Computed values

vdW-DF3-opt2 gives an Al_Pd center in palladium diselenide (PdSe2) (Pa-3, cubic) (1 in 8) a substitutional energy of -0.55 eV. DFT (PBEsol) gives a S_C center in titanium aluminum carbide 312 (Ti3AlC2) (P63/mmc, hexagonal) (1 in 16) a substitutional energy of -0.24 eV. r2SCAN meta-GGA gives an Al_Pb center (6-fold site) in lead sulfide (PbS) (P21/m, monoclinic) (1 in 16) a substitutional energy of -0.41 eV. r2SCAN+rVV10 predicts that a Hg_Cu center in Rb2Cu2TiS4 (P42/mcm, tetragonal) (1 in 8) has a substitutional energy of 2.13 eV. r2SCAN+rVV10 predicts that an Al_Mg center (13-fold site) in Mg5Pd2Cu (Pbam, orthorhombic) (1 in 20) has a substitutional energy of -0.45 eV. SCAN+rVV10 predicts that P substituting for N in Zr2InN (P63/mmc) (1 in 8) (remark: doubtful: it includes the strain energy of another functional's geometry) has a substitutional energy of 2.03 eV. r2SCAN+rVV10 predicts that a Cr_Pt center (site 1 of 3) in tetragonal Pt3Al (P4/mbm, tetragonal) (1 in 24) has a substitutional energy of 0.15 eV. rVV10 predicts that a Mn_Sb center (6-fold site) in YSb4Te7 (P-3m1, trigonal) (1 in 12) (remark: doubtful) has a substitutional energy of 0.01 eV. PET-OMat-S (machine-learned potential) gives Ni substituting for Co in Ta2CoSi2 (C2/m) (1 in 6) a substitutional energy of 0.00 eV. OFR2 gives Sr substituting for La in Ca2Mg3La (P4/mmm) (1 in 4) a substitutional energy of 0.16 eV. r2SCAN meta-GGA predicts that Al substituting for Pt in LuPtAs (P63/mmc) (1 in 12) has a substitutional energy of 1.12 eV. DFT (PBEsol) gives a Ga_Sn center in HfSn3S7Se (R3m, rhombohedral) (1 in 12) a substitutional energy of 0.72 eV. DFT-LDA predicts that a Pt_Ag center (site 1 of 3) in Ba2Ag4Zn3Ga (C222, orthorhombic) (1 in 12) (remark: doubtful: it includes the strain energy of another functional's geometry) has a substitutional energy of -1.08 eV. HSE06 hybrid DFT gives a W_Zn center in wurtzite-stannite copper zinc germanium sulfide (Pmn21, orthorhombic) (1 in 4) a substitutional energy of 4.25 eV. MACE-MPA-0 (machine-learned potential) predicts that a Pd_Ir center in YIrZn (Cmcm, orthorhombic) (1 in 12) has a substitutional energy of -0.43 eV. DFT (PBEsol) predicts that a Sc_Mg center in MgAs2 (I4122, tetragonal) (1 in 8) has a substitutional energy of -0.10 eV.